We ran HSE06 + spin-orbit coupling on AgAsS (Pnma, no. 62) and found that its Seebeck coefficient S of the undoped material at 300 K is -78 uV/K.
We ran r2SCAN + spin-orbit coupling on LaYCu2O2Te2 (P4mm) and found that its Seebeck coefficient S of the undoped material at 600 K is 228 uV/K.
We ran HSE06 + spin-orbit coupling on IrSbAs (P2_1/c, no. 14) and found that its zero-doping Seebeck coefficient at 600 K in the third most conductive principal direction is -98 uV/K.
We ran HSE06 + spin-orbit coupling on AlGeP (P3m1) and found that its Seebeck coefficient S of the undoped material at 600 K is -76 uV/K.
When SrCd2P2 (P-3m1) is calculated with HSE06 + spin-orbit coupling, the undoped a-axis Seebeck coefficient at 900 K is -479 uV/K and the Seebeck coefficient Sc of the undoped material at 900 K is -78 uV/K.
When ordered Ca2Ge0.5Si0.5 (R-3m, no. 166) is calculated with HSE06 + spin-orbit coupling, the undoped a-axis Seebeck coefficient at 600 K is -652 uV/K, the undoped a-axis Seebeck coefficient at 900 K is -442 uV/K, the Seebeck coefficient Sc of the undoped material at 600 K is -669 uV/K and the Seebeck coefficient Sc of the undoped material at 900 K is -450 uV/K.
When BiSbTe3 (P2/m) is calculated with HSE06 + spin-orbit coupling, the Seebeck coefficient along the most conductive principal axis at 900 K without doping is 2 uV/K and the intrinsic S at T = 900 K along the principal axis with the second-largest σ is 5 uV/K.
When SnGeS3 (P21/c) is calculated with r2SCAN + spin-orbit coupling, the Seebeck coefficient S of the undoped material at 900 K is 156 uV/K.
When Sc2GeTe4 (C2/m) is calculated with r2SCAN + spin-orbit coupling (remark: The undoped crystal's own electrons and holes change the coefficient by 10 μV/K or more up to 10¹⁹ per cm³ at 600 K and up to 10²⁰ at 900 K, and the second set's often at heavier doping and lower temperature too. Those values, of which some even have their sign reversed, hang on the gap, and on giving electrons and holes the same relaxation time. r2SCAN usually makes a gap too narrow. HSE06 gives these bands a gap of 0.66 eV), the Seebeck coefficient along the most conductive principal axis at 300 K without doping is -91 uV/K.
When CuHg2GaTe4 (I-42m, no. 121) is calculated with HSE06 + spin-orbit coupling, the undoped a-axis Seebeck coefficient at 300 K is -444 uV/K, the undoped a-axis Seebeck coefficient at 600 K is -255 uV/K, the undoped a-axis Seebeck coefficient at 900 K is -174 uV/K, the Seebeck coefficient Sc of the undoped material at 300 K is -491 uV/K, the Seebeck coefficient Sc of the undoped material at 600 K is -239 uV/K and the Seebeck coefficient Sc of the undoped material at 900 K is -154 uV/K.
We ran r2SCAN + spin-orbit coupling on BiPdSbO6 (P-31c) (remark: The undoped crystal's own electrons and holes change the coefficient by 10 μV/K or more up to 10¹⁸ per cm³ at 900 K, and the second set's often at heavier doping and lower temperature too. Those values hang on the gap, and on giving electrons and holes the same relaxation time. r2SCAN usually makes a gap too narrow. HSE06 gives these bands a gap of 2.10 eV) and found that its Seebeck coefficient S of the undoped material at 600 K is -111 uV/K.
When CdAl4Sb4S (R3m, no. 160) is calculated with r2SCAN + spin-orbit coupling (remark: The undoped crystal's own electrons and holes change the coefficient by 10 μV/K or more up to 10¹⁸ per cm³ at 900 K, and the second set's often at heavier doping and lower temperature too. Those values hang on the gap, and on giving electrons and holes the same relaxation time. r2SCAN usually makes a gap too narrow. HSE06 gives these bands a gap of 1.14 eV), the undoped a-axis Seebeck coefficient at 900 K is -16 uV/K.
We ran r2SCAN + spin-orbit coupling on Ga3AsTeSe2 (Cm, no. 8) (remark: The undoped crystal's own electrons and holes change the coefficient by 10 μV/K or more up to 10¹⁸ per cm³ at 600 K and up to 10¹⁹ at 900 K, and the second set's often at heavier doping and lower temperature too. Those values, of which some even have their sign reversed, hang on the gap, and on giving electrons and holes the same relaxation time. r2SCAN usually makes a gap too narrow. HSE06 gives these bands a gap of 0.85 eV) and found that its Seebeck coefficient along the most conductive principal axis at 300 K without doping is -142 uV/K.
When SrSnS2 (P21/c) is calculated with HSE06 + spin-orbit coupling, the Seebeck coefficient S of the undoped material at 900 K is -48 uV/K.
We ran r2SCAN + spin-orbit coupling on Ba3Sn2 (P4_32_12, no. 96) (remark: The undoped crystal's own electrons and holes change the coefficient by 10 μV/K or more up to 10¹⁹ per cm³ at 600 K and up to 10²⁰ at 900 K, and the second set's often at heavier doping and lower temperature too. Those values, of which some even have their sign reversed, hang on the gap, and on giving electrons and holes the same relaxation time. r2SCAN usually makes a gap too narrow. HSE06 gives these bands a gap of 0.71 eV) and found that its undoped a-axis Seebeck coefficient at 600 K is -167 uV/K, its Seebeck coefficient Sc of the undoped material at 600 K is -106 uV/K and its Seebeck coefficient Sc of the undoped material at 900 K is -96 uV/K.
When Ba3SiO (Imma, no. 74) is calculated with HSE06 + spin-orbit coupling, the Seebeck coefficient S of the undoped material at 300 K is 35 uV/K, the Seebeck coefficient S of the undoped material at 600 K is 9 uV/K and the Seebeck coefficient S of the undoped material at 900 K is -8 uV/K.